Simulation summary

We ran DD-PBE0 on HSE06 geometries on the (Sr_La–Hf_La) defect complex in hexagonal La2O3 (P-3m1) (charge +1, spin 1/2, about C1 symmetry, nucleus: Hf with 5 O at 2.01 to 2.12 Å, part of the defect, 3.1 Å from the atom with the most spin) (remark: a lower, rearranged state exists) and found that its integrated spin magnetization in the atom's Voronoi volume is -0.011 electrons.
We ran optB86b-vdW on r2SCAN geometries on Hf diffusion by exchange with a vacancy in Mo2C (Pbcn) (on the Mo site, paired with a V_Mo, axes a < c < b) (remark: not checked against measurements; activation energies built on it missed their lab check) and found that its Em in the (010) plane is 2.62 eV, its upper limit on the migration energy for diffusion in all three dimensions is 2.64 eV and its maximum saddle-point energy of the dopant-moving jumps, with the lowest dopant–vacancy pair as zero is 1.82 eV.
When the gas-phase reaction of GaF3 with (CH3)3CNH2 to form Ga((CH3)3CNH)F2 by proton transfer and HF elimination is calculated with ωB97X-D3(BJ), the length of the first reactant's gallium–fluorine bond undergoing reaction is 1.73 Å, the Mayer bond order of the first reactant's reacting gallium–fluorine bond is 1.06, the q(Ga) (Hirshfeld, reactant 1) is 0.83 e, the second reactant's reacting H–N bond length is 1.02 Å and the MBO(H–N) for the reacting bond in the second reactant is 0.99.
We ran r2SCAN+rVV10 on methanol vapor adsorbed on unpassivated Ru(10-10) (not dissociated, surface concentration 1.09E14 cm-2) (remark: this method missed its lab check) and found that its E_ads (negative for stable adsorption) is -1.07 eV.
When the homogeneous gas-phase protolytic reaction between RuCl3F and HF producing RuCl2F2 and HCl is calculated with PBE0-D3(BJ)//ωB97X-D3(BJ) (remark: the same calculation in ωB97M-V missed its lab check on transition metals' reaction enthalpies; a ground state's spin is unsure), the enthalpy of reaction at 298 K is 37.9 kJ mol⁻¹.
When a BaTiO3–BaZrO3 perovskite superlattice with (110) orientation (3 and 1 cation planes in turn, stress-free, space group Pmm2, pseudocubic axes a ≤ b) is calculated with r2SCAN+rVV10 (remark: not checked against measurements), the a-axis lattice constant is 4.013 Å, the unit-cell edge length b is 4.013 Å, the unit cell parameter c is 4.146 Å, the volume per f.u. is 66.77 Å³ and the average inter-octahedral bond angle at the shared anions is 174.4 deg.
When I interstitial migration in CoSi (P2_13) (I on the Si sublattice in equilibrium, displaced Si ejected, ambient 1 bar HI plus 1 bar H2, dilute-limit, compound formation neglected) is calculated with PBEsol + harmonic transition-state theory on rescaled r2SCAN geometries and vibrations (remark: not checked against measurements; the small cell strains the interstitial, raising its energy; the small cell strains the saddle, raising its energy; one saddle of the network is mostly a move of host atoms, with an assumed prefactor), the log10 P (permeability in atoms/m/s, T = 100 °C) is -171.8, the log10 P (permeability in atoms/m/s, T = 400 °C) is -88.3 and the log10 P (permeability in atoms/m/s, T = 800 °C) is -49.5.
We ran DFT (PBEsol) on a 1T-PtSe2-monolayer-supported Sb2 cluster (before reaction with the surface) (remark: the same calculation in r2SCAN+rVV10 missed its lab check) and found that its energy of the heaped or upright form relative to the flat-lying form is 0.30 eV.
We ran hybrid DFT (HSE06) on Pt_S defect in a free-standing 1T-HfS2 monolayer (remark: a hybrid suits the metal reservoir poorly; not checked against measurements) and found that its ΔHf of the neutral defect vs. fcc Pt and α-S is 2.23 eV.
When the gas-phase dissociative ionization e⁻ + SeMe(NHtBu) → Se(NHtBu) + CH3⁺ + 2 e⁻ is calculated with PBE0-D3(BJ)//ωB97X-D3(BJ) (remark: not checked against measurements), the minimum energy thermochemically required for the reaction at 0 K is 12.21 eV.
We ran harmonic transition-state theory on RPBE//rev-vdW-DF2 on cleavage of SiH2I2* into SiHI2* + H* on a tetragonal MoSi2(112) slab terminated by Si and pre-covered by 9.7 CO per nm² (lateral cell area: 1.24 nm²) (remark: the layer has a lower arrangement that the search missed; the surface itself rearranges; counts from the reactant's rearranged layer; the top may be too high, as its layer is in a higher form than the reactant's; may include a further rebuilding of the surface) and found that its log10(reaction probability per collision from the gas) at 300 °C, site blocking by the layer ignored is -46.6.
We ran PBEsol (partly with r2SCAN force constants) + T-matrix on Ta_Ga in alpha-GaN (net charge +2 e) (remark: not checked against measurements; the defect's scattering is probably a little low; a charged defect's resonance can depend on the cell's size; from a small supercell, whose images affect the defect strongly) and found that its f_res,min from the phonon scattering phase shifts, sharp or broad resonance is 3.4 THz.
When an In atom (with a share of the trapped electrons; neighbours O at 2.10, 2.13, 2.17 and 2.24 Å; nearest metal In at 2.99 Å; 2.02 Å from the defect) at an O vacancy (charge 0; the missing O was bonded to 3 In; nearest metals In at 1.7 Å, In at 2.0 Å, In at 2.2 Å, In at 3.2 Å and In at 3.3 Å) in a-In-Ga-O (cation ratio In:Ga = 2:1) is calculated with DFT (r2SCAN) (remark: such values missed their lab check, which had only other elements; a learned potential made the glass; the sign means little, as η is near 1), the indium-115 quadrupolar coupling C_Q is -113 MHz and the EFG asymmetry parameter η is 0.73.
When interstitial H in alpha-SnO (P4/nmm) (charge +1, C1 but nearly Cs symmetry) is calculated with DFT (r2SCAN) (remark: the structure may be metastable in r2SCAN), the d(H–O) at the defect is 0.987 Å and the net μ_spin is 0 μ_B.
We ran r2SCAN + Landauer transport on Ru in place of Si at the (101) twin boundary in C54-phase TiSi2 (1.24 solute atoms per nm², axes named a < b < c) (remark: this method missed its lab check on pure metals' clean boundaries; may not be converged) and found that its ΔγGB (specific resistance change from the clean GB) is 0.341 fΩ m², its resistance–area product (RA) is 1.32 fΩ m², its mean electron reflection probability is 46.0 % and its area-normalised Landauer conductance, G/A is 0.3476 ×10¹⁵ S/m².
When a C atom (bonded to F and 2 C) of intact adsorbed hexafluorobutadiene on TaN(100) (cubic, clean, distorted) (adsorption density 0.65 nm⁻²) is calculated with r2SCAN+rVV10 (remark: the thin slab distorts; the surface is metastable, as it has a lower form; at best metastable, as a reacted form is lower), the bond distance R(C–F) is 1.34 Å, the shortest C–C bond is 1.37 Å, the d_max(C–C) is 1.51 Å and the height along the surface normal, measured from the adsorbate-free slab's topmost heavy atom is 2.0 Å.
When Ag_Ti in tetragonal SrTiO3 (charge -1, spin 1, about C1 symmetry, nucleus: O with 1 Ti at 1.84 Å, 1 Ag at 2.09 Å and 3 Sr at 2.57 to 2.77 Å, 2.09 Å from the atom with the most spin, mean of 3 alike) is calculated with hybrid DFT (HSE06) (remark: some of the distortion may be the host's own), the ¹⁷O principal hyperfine coupling constant (smallest in magnitude) is -27.3 MHz, the ¹⁷O HFC principal value Aii (second largest in magnitude) is -27.4 MHz, the principal component of A(¹⁷O) with the largest absolute value is -64.8 MHz and the core-polarization contribution to the ¹⁷O isotropic hyperfine coupling constant is 10.3 MHz.
We ran DFT (r2SCAN) on F on O's site next to Ti on Mg's site in MgO (Fm-3m) (in its lowest form at each charge) (remark: the supercell may bias an open shell's anisotropy; not checked against measurements) and found that its minimum eigenvalue of the elastic dipole tensor P(q = +1), electron chemical potential at the VBM (positive for a defect that expands the host) is 5.7 eV, its intermediate principal value of the elastic dipole tensor (positive = expansive) for charge state +1, Fermi level at the VBM is 5.7 eV and its highest elastic dipole principal value for the defect with charge +1, Fermi level at the top of the valence band (expansion positive) is 5.8 eV.
We ran B3LYP-D4/C-PCM on the intermediate in the aqueous cleavage of the Ge-Si bond of GeH(OH)2-SiH3 (a cluster model of SiGe) by HF with H3O⁺ (3 further explicit waters, etchant at 1 mol/L, its parts already together, associative path; at this point: adduct) and found that its r(Ge–Si_leaving) is 2.389 Å, its internuclear separation R(Ge–F) of the new bond is 1.836 Å and its bond angle between the newly attached and departing groups is 101 deg.
We ran B3LYP-D4/C-PCM on the third transition state in the aqueous cleavage of the Si-O bond of Si(OH)2-O in the ring Si(OH)2O(SiH2O)4 (a cluster model of SiO2) by HF with H3PO4 (3 further explicit waters, etchant at 1 mol/L, its parts already together, associative path; at this point: Si-O breaks) and found that its r(Si–O_leaving) is 2.278 Å and its imag. freq. (abs. value) is 126 cm^-1.
When Ru on Ti's site in rutile TiO2 (P42/mnm) (charge +3, spin 1/2, about Cs symmetry, nucleus: Ru with 6 O at 1.74 to 2.13 Å, part of the defect and with the most spin) is calculated with PBEsol on HSE06 geometries (remark: transition-metal guests' couplings missed their lab check; the orbital term is left out, and may be large), the isotropic hyperfine coupling constant a_iso for ruthenium-101 is 42.8 MHz and the ¹⁰¹Ru anisotropic hyperfine constant b (A∥ = a + 2b) is 29.6 MHz.
We ran hybrid DFT (HSE06) on N on O's site with added H near the interface of amorphous SiO2 on amorphous InGaZnO4 (model 2) (depth in a-InGaZnO4 = 3.5 Å, relative to interface 2) (remark: one site in one model; the passivant doesn't stay bonded at the defect; its depth differs with its charge) and found that its spin-only total magnetic moment of the supercell, charge state +6 is 0.00 μ_B.
We ran rev-vdW-DF2 on the reaction Co(EtCp)2* → Co(EtCp)* + (EtCp)* on Si-terminated CoSi2(111) precovered with 8.1 H per nm² (1.49 nm² cell) (remark: this method missed its lab check on clean surfaces' barriers; the layer has a lower arrangement that the search missed; any barrier to entering the layer is left out; the saddle is mainly another motion than the bond's breaking) and found that its Ea,app (from the gas-phase reactant) is 0.10 eV.
When an O atom (of a hydroxyl; neighbours Ga at 1.94 Å (which has 4 O), In at 2.29 Å (5 O), In at 2.35 Å (6 O); H at 0.978 Å; 0.98 Å from the defect) at interstitial H (charge +1; as a hydroxyl; nearest metals Ga at 2.4 Å, In at 2.6 Å, In at 2.7 Å, In at 3.4 Å and In at 3.6 Å) in a-In-Ga-O (cation ratio In:Ga = 3:1) is calculated with r2SCAN ΔSCF (remark: a learned potential made the glass; without the cell's charged background, about 0.2 eV higher per unit of positive charge), the oxygen 1s core-level binding energy minus its mean value in the film without defects is 2.82 eV.